{"compound": "Sr3Al2Ge2", "space_group": "C2/m", "method": "r2SCAN", "Fermi-level density of states [per eV per atom]": 0.36}
{"compound": "Ta2VRh", "space_group": "P4/mmm", "method": "r2SCAN", "interband contribution to ε_2 at 3 eV": 16, "interband contribution to ε_2 at 5 eV": 13}
{"compound": "Sc2Pt5Ga", "space_group": "Pbam", "method": "r2SCAN", "average volume of scandium atoms by Bader partitioning [Å^3]": 9.2, "average volume of platinum atoms by Bader partitioning [Å^3]": 19.3, "average volume of gallium atoms by Bader partitioning [Å^3]": 11.9}
{"compound": "Mn2AsTe2", "space_group": "R-3m", "method": "r2SCAN+rVV10", "As NQCC (absolute value) [MHz]": 20.5, "highest-frequency As NQR line [MHz]": 10.3, "V_zz at the Te nucleus [×10²¹ V/m²]": -5.87, "asymmetry parameter of the electric field gradient at Te": 0.00}
{"compound": "YRhIn5", "space_group": "P4/mmm", "method": "r2SCAN", "mean atoms-in-molecules (AIM) charge on Y [e]": 1.48, "mean atoms-in-molecules (AIM) charge on Rh [e]": -0.99, "mean atoms-in-molecules (AIM) charge on In [e]": -0.10}
{"compound": "C2H6NI2", "space_group": "P-1", "method": "r2SCAN+rVV10", "E_above_hull [meV/atom]": 91, "E_coh [eV/atom]": 3.62, "density [g/cc]": 3.16, "ΔH_f (incl. SOC) [eV/atom]": -0.241}
{"compound": "Fr2UBr6", "space_group": "Fm-3m", "method": "r2SCAN+U shifted to the HSE06 gap", "direct optical absorption onset E_onset at 10 μm⁻¹ [eV]": 5.22, "α at 589 nm (direct transitions only) [per μm]": 0.00, "ideal solar conversion efficiency of a 0.5 micron thick PV cell without phonon-assisted absorption [%]": 0.8}
{"compound": "La2Pt8Sb", "space_group": "Amm2", "method": "r2SCAN", "Sb NQCC (absolute value) [MHz]": 101, "highest-frequency Sb NQR line [MHz]": 28.5}
{"compound": "AlPO4-31", "space_group": "R-3", "method": "r2SCAN", "bulk elastic modulus [GPa]": 18, "expt.": "AlPO4 (α-quartz type, P3121): bulk modulus 29.3 GPa (298 K, adiabatic, Hill average from single-crystal constants, ultrasonic pulse)"}
{"compound": "rhombohedral Li3Fe2(PO4)3", "method": "r2SCAN+U", "bulk elastic modulus [GPa]": 100}
{"compound": "ZnSn3(P2O7)2", "space_group": "P21/c", "method": "HSE06", "calculated E_gap [eV]": 2.9}
{"compound": "Gd3ONTe2", "space_group": "Pnma", "system": "155Gd Mössbauer spectrum", "method": "r2SCAN", "average Mössbauer isomer shift (IS) referenced to a source in a matrix of SmPd3 [mm/s]": 0.50}